According to r2SCAN+rVV10, a loss peak (mostly the O-H stretch of OH bonded to Si) in the infrared difference spectrum (after less before, reacting groups only, field normal to the surface, 20 cm-1 line width) of the step O-H* + HfCp(NMe2)3 → O-Hf(C5H5)(NMe2)2* + HNMe2 on alpha-cristobalite SiO2 (101) surface carrying 4.9 × 10¹⁴ single silanols/cm² (1.6 nm² per periodic cell) (remark: not checked against measurements; the product may have lower forms) has a loss of infrared intensity per cell, expressed as that of a single line of equal height of 7.8 km/mol. According to r2SCAN+rVV10, the tetragonal polymorph of Hf0.5Zr0.5O2 (P42/nmc) with tellurium replacing 12.5% of the host cations (0 GPa, Hf14Zr14Te4O64 quasirandom supercell, single configuration) (remark: the tetragonal cell is distorted, and is tetragonal only on average) has a mass density ρ of 8.012 g/cm^3. At the ωB97M-V//ωB97X-D3(BJ) level, the formation of the NH3⁺/ZnCl2⁻ ion pair in electron collisions with free ZnCl2(NH3) molecules (remark: not checked against measurements) shows a reaction threshold energy from thermochemistry at 0 K of 9.87 eV. At the one-shot HSE06 on r2SCAN+rVV10 orbitals and geometries level, a freestanding (111)-oriented Hf0.5Zr0.5O2 thin film 5 cation layers thick, cut from the ferroelectric orthorhombic Pca2_1 phase (c as the polar axis, Hf and Zr alternating plane by plane, each face of the 45 Å² slab cell carrying 2 × (NH instead of O)) (remark: not checked against measurements; sensitive to the arrangement of H; the k-mesh can miss a band edge) shows an ionization energy (IE) of the surface toward which the polarization points of 5.36 eV, an IP (P⁻ surface) of 6.84 eV, an EA of the positively polarized surface of 1.15 eV, an electron affinity of the negative polar surface of 2.63 eV and a calculated E_gap (counting any surface states) of 4.2 eV.